{"formula": "ordered Mg₀.₅Hg₀.₅S₀.₇₅Se₀.₂₅", "sg": "No. 160", "case": "biaxial ε_∥ = -1%, (11-20) plane", "xc": "DFT-PBEsol", "volume [Å³/atom]": 24}
{"formula": "LiLuNiSn", "sg": "F-43m", "case": "+2% biaxial strain in the (001) plane", "xc": "DFT-HSE06", "remark": "without LO-TO splitting", "highest zone-center phonon [cm-1]": 371}
{"formula": "Co₃Si₂", "sg": "No. 166", "xc": "r2SCAN+rVV10", "volume [Å³/atom]": 12}
{"formula": "FrRbK2OI2", "sg": "I4mm", "xc": "DFT-PBEsol", "electron effective mass [m_e]": 0.31}
{"formula": "Al₅As₃GaP₃", "sg": "No. 156", "xc": "DFT-r2SCAN", "formation energy [eV/atom]": -0.6}
{"formula": "ScAl2CNO", "sg": "R-3m", "case": "+1.5% uniaxial strain along [11-20]", "xc": "DFT-PBEsol", "lowest optical phonon at the zone centre (negative if imaginary) [cm⁻¹]": 110.9}
{"formula": "PNO", "sg": "I212121", "xc": "DFT (LDA)", "static dielectric constant": 6}
{"formula": "Ge₄HfMo", "sg": "No. 12", "xc": "HISS", "volume [Å³/atom]": 16}
{"formula": "MgPdSrZn", "sg": "No. 160", "xc": "DFT-HSE06", "formation energy [eV/atom]": -0.5}
{"formula": "LaSbAs", "sg": "P-6m2", "xc": "DFT-HSE06", "remark": "doubtful: it includes the strain energy of another functional's geometry", "formation energy [eV/atom]": -0.8}
{"formula": "Cl₂F₂InNa", "sg": "No. 123", "xc": "mBJ", "median energy of the optical transitions [eV]": 12.84}
{"formula": "HfK₂O₆Ru", "sg": "No. 225", "case": "at the lattice parameters of K₂NbRuO₆", "xc": "DFT-PBEsol", "resistivity at 300 K [μΩ cm]": 11}
{"formula": "Se₂SnZn", "sg": "No. 160", "case": "at 1 GPa", "xc": "vdW-DF2", "remark": "without LO-TO splitting", "highest zone-center phonon [cm-1]": 213}
{"formula": "Al4P3As", "sg": "Amm2", "case": "-3% biaxial strain in the (010) plane", "xc": "DFT-PBEsol", "lowest optical phonon at the zone centre (negative if imaginary) [cm⁻¹]": 75.53, "mean lattice thermal conductivity at 300 K [W/(m K)]": 42.11, "mean lattice thermal conductivity at 300 K with a single isotope of each element [W/(m K)]": 42.11}
{"formula": "InSiTe₄TlZn", "sg": "No. 23", "case": "+1% strain applied along the [100] axis", "xc": "DFT-r2SCAN", "computed band gap [eV]": 0.5}
{"formula": "HfV2SSe5", "sg": "P3m1", "xc": "rVV10", "density of states within about 0.2 eV of the Fermi level [states/eV per atom]": 0.446, "spin polarisation near the Fermi level [%]": 75.30, "largest spin moment on one atom [μB]": 1.205}
{"formula": "AsCdPt₅", "sg": "No. 123", "case": "at the lattice parameters of CdPt₅P", "xc": "DFT-r2SCAN", "mean distance to the nearest neighbour [Å]": 2.568, "mean distance from the As site to its 8 nearest neighbours [Å]": 2.483}
{"formula": "In3Te4", "sg": "R-3m", "case": "+1% biaxial strain in the (0001) plane", "xc": "HSE06+D3(BJ)", "volume [Å³/atom]": 29}
{"formula": "Nb4Si3GeS4", "sg": "I-42m", "case": "on the lattice of Nb4Si3GeSe4", "xc": "r2SCAN+D3(BJ)", "density of states within about 0.4 eV of the Fermi level [states/eV per atom]": 0.383}
{"formula": "Hf₂SSe₅Sn", "sg": "No. 8", "xc": "rVV10", "remark": "without LO-TO splitting", "highest zone-center phonon [cm-1]": 284}
{"formula": "ordered Ta₁.₅Nb₂.₅Au", "sg": "No. 38", "case": "at 8 GPa", "xc": "r2SCAN+D3(BJ)-ATM+SOC", "density of states within about 0.2 eV of the Fermi level [states/eV per atom]": 0.841}
{"formula": "Mn₂MoPt", "sg": "No. 123", "xc": "DFT-PBEsol", "density [g/cm³]": 12.93, "mean distance to the nearest neighbour [Å]": 2.608, "lattice constant a [Å]": 3.793, "lattice constant c [Å]": 3.580, "mean distance from the Mo site to its 12 nearest neighbours [Å]": 2.632}
{"formula": "Cu₇Ge", "sg": "No. 225", "xc": "MS2", "volume [Å³/atom]": 12}
{"formula": "Cl₆KV", "sg": "No. 148", "xc": "BEEF-vdW", "computed band gap [eV]": 0.9}
{"formula": "MnP-type GePt", "case": "biaxial ε_∥ = -3%, (001) plane", "xc": "DFT-r2SCAN", "longest distance from Pt to its first shell of neighbours [Å]": 3.040, "strain normal to the (001) plane [%]": 3.600}
{"formula": "MgSrZn₄", "sg": "No. 191", "xc": "DFT-PBEsol", "formation energy [eV/atom]": -0.2}
{"formula": "NiAs-type MgTe", "sg": "No. 194", "case": "biaxial ε_∥ = +1.5%, (0001) plane", "xc": "AM05", "remark": "without LO-TO splitting", "highest zone-center phonon [cm-1]": 302}
{"formula": "GeRb₂S₄Zn", "sg": "No. 121", "xc": "PET-OMAD-S (machine-learned potential)", "elastic constant C44 [GPa]": 12.22, "Poisson's ratio (Hill average)": 0.255, "longitudinal speed of sound in a polycrystal [km/s]": 3.604, "transverse speed of sound in a polycrystal [km/s]": 2.066, "elastic Debye temperature [K]": 235.8}
{"formula": "AgCdSn", "sg": "No. 107", "xc": "DFT (LDA)", "formation energy [eV/atom]": 0.0}
{"formula": "OsTeTi", "sg": "No. 216", "xc": "DFT-HSE06", "computed band gap [eV]": 1.2}
{"formula": "beta-N₄Si₃", "case": "+1.12% shear, axes [0001] and [11-20]", "xc": "DFT-r2SCAN", "computed band gap [eV]": 5.0, "experiment": "unstrained N4Si3 (amorphous): band gap 5.0 eV (stoichiometric)"}
{"formula": "Zr3Pd4Bi3As", "sg": "I222", "xc": "PET-OMAD-S (machine-learned potential)", "formation energy [eV/atom]": -0.5}